First-principles data

Formula  Space group  System  Theory  Remark  Result
orthorhombic Ag2 Au3 Ba3(110) surface  Cmcm  slab thickness = 8.8 Å  HSE03  -  calculated bandgap energy 0.00 eV
rhombohedral Ir3 Pt1(112̄0) surface  R3̄m  slab thickness = 4.1 Å  PBEsol  -  calculated bandgap energy 0.00 eV
rhombohedral In1 Sb1 Se2(101̄0) surface  R3̄m  slab thickness = 12.0 Å  LDA  -  electron affinity 4.49 eV
monoclinic Al2 As3 In1  Cc  point defect B(Al) (site 1 of 2), 1/12 substitution  r²SCAN+rVV10  -  calculated largest gap near E_F 1.451 eV; calculated ε(lowest unoccupied) − ε(highest occupied) 1.451 eV
CsKNaP  P-3m1  neutral K vacancy, 32-atom cell, from the pure elements  r2SCAN  -  E_form 1.23 eV
tetragonal O4 Pt1 Ti1  I4₁md  -  r2SCAN  -  hole effective mass m_h* harmonically averaged over directions 1.444 m0
tetragonal ordered Mg₀.₅Cd₀.₅SiP₂  I4̄  point defect Ge(Si) (site 1 of 2), 1/8 substitution  rSCAN  doubtful: it includes the strain energy of another functional's geometry  energy of substitution 0.50 eV
cubic Bi2 Pd1  Fm3̄m  point defect Sb(Bi), 1/16 substitution  r2SCAN  -  DOS within ~0.4 eV of E_F 0.369 states/eV per atom
Zr3Zn3N  Fd-3m  Si substituting for Zn (12-fold site), 1 in 12  PBEsol  -  DOS within ~0.4 eV of E_F 0.620 states/eV per atom
trigonal Co2 Mo1 Rh1(112̄0) surface  P3m1  slab thickness = 8.0 Å  r²SCAN+rVV10  -  magnetic moment per atom 1.01 Bohr magnetons per atom
orthorhombic Ag3 Al1 Ba3 Cd2 Ge6  F222  -  r2SCAN  -  average bond length from Cd to its 4 closest atoms 2.783 Å
trigonal B1 Ga2 P3(112̄0) surface  P3m1  slab thickness = 7.3 Å  HISS  -  calculated bandgap energy 1.93 eV
monoclinic Au4 La1 Li3  C2/m  -  PBEsol  -  DOS within ~0.4 eV of E_F 0.377 states/eV per atom
Nb12MoAl3  Pmmm  Hg substituting for Al (site 1 of 2), 1 in 6  HSE06  -  energy of substitution 1.02 eV
hexagonal diamond Si(101̄1) surface  -  4.4 Å layer with hydrogen surface passivation  TASK  -  ionisation energy 5.24 eV
rhombohedral ordered YTe₀.₅S₀.₅(112̄0) surface  R3m  slab thickness = 4.0 Å  PBEsol  -  calculated bandgap energy 0.00 eV